First-principles data

crystal, system, method, remark, result
pair of neutral Cl and Sb atoms in vacuum, "lowest state found, referenced to the free atoms", scalar-relativistic MP2, not checked against measurements, energy relative to the separated atoms at R = 0.9 Å 219.0 eV; energy relative to the separated atoms at R = 1 Å 145.7 eV; energy relative to the separated atoms at R = 1.1 Å 98.66 eV; energy relative to the separated atoms at R = 1.2 Å 66.69 eV; energy relative to the separated atoms at R = 1.3 Å 44.26 eV; energy relative to the separated atoms at R = 1.4 Å 28.49 eV
short-circuited Ta(110)/ZrO₂(001)/Ta(110) capacitor with a polar Pca2_1 film, "t = 8 cation planes, Ta (bcc) strained to film, abrupt, single-domain, P relative to Fm-3m fluorite", PBEsol on r2SCAN+rVV10 geometries, not checked against measurements, internal electric field along the film normal (positive along the polarization) 0.9 MV/cm
monoclinic HfO₂, "Va_Hf center, defect charge of -4", r2SCAN, -, average partial charge from Bader analysis of 2 hafnium atoms 3.3 Å away from the defect center 2.63 e; average partial charge from Bader analysis of 3 hafnium atoms 3.4 Å away from the defect center 2.63 e; Bader charge of one Hf atom 3.5 Å from the defect center 2.63 e; Bader charge of one O atom 3.6 Å from the defect center -1.29 e; Bader charge of one O atom 3.7 Å from the defect center -1.30 e
Al_Hf–V_O pair at the 180° (010) DW in polar o-phase Hf₀.₅Zr₀.₅O₂ (Pca2_1), "tetragonal pattern preserved, polar layers aligned, layered cation ordering along c, charge state +1, defect at (0, 0, 0) and (-0.25, -0.25, -0.25) in the nonpolar parent cell, 3-fold coordinated O site, one defect per 53 Å² of wall area", HSE06 on r2SCAN+rVV10 geometries, "not checked against measurements; the defect partly reverses its neighbours; uncorrected for its images' field, which can attract the wall", magnitude of the defect energy difference between the two domains 0.575 eV
adsorbate-free (111) surface of CoSi₂ with Si/Co/Si as its top three atomic layers, "surface Si atom (bonded to 3 Co and 3 Si, and to O of the adsorbate; 0.1 Å below the adsorbate-free surface's top heavy atom) beside intact adsorbed acetic acid, surface coverage 0.91 nm⁻²", PBEsol ΔSCF on r2SCAN+rVV10 geometries, "its lab check passed, but had no case like this; at best metastable, as a reacted form is lower", "Si 2p3/2 core-level binding energy (CLBE, Fermi-level reference, aligned to one measured peak) 99.88 eV; Si 2p3/2 core-level shift with respect to the substrate line 0.30 eV"
a-InGaO (In:Ga = 3:1), "In atom (neighbours O at 2.10, 2.13, 2.16, 2.26, 2.27 and 2.29 Å; nearest metal In at 3.13 Å; 4.31 Å from the defect) at an O vacancy (charge +1; the missing O was bonded to 1 In and 2 Ga; nearest metals Ga at 1.7 Å, In at 2.1 Å, Ga at 2.1 Å, Ga at 3.2 Å and In at 3.2 Å)", LAK on r2SCAN geometries, a learned potential made the glass; this form is never the stable one in HSE06, local s spin magnetization inside the PAW sphere 0.003 electrons; np↑ − np↓ within the atomic PAW sphere 0.002 electrons; d-projected spin population within the atomic PAW sphere 0.001 electrons
wurtzite AlN co-doped with Zn (12.5% of cation sites) and Si (12.5% of cation sites), "no applied stress, one SQS realization with cell contents Al₃₆Zn₆Si₆N₄₈", HSE06, -, static dielectric constant perpendicular to c at fixed strain 8.32; ε33^S (static) 9.63
gas-phase ligand exchange between HfCl₄ and AlH₃ to form HfHCl₃ and AlH₂Cl, -, ωB97X-D3(BJ), -, ΔS of reaction at 1 bar and 298 K 27.4 J/(mol K); zero-point energy difference (products minus reactants) 2.9 kJ mol⁻¹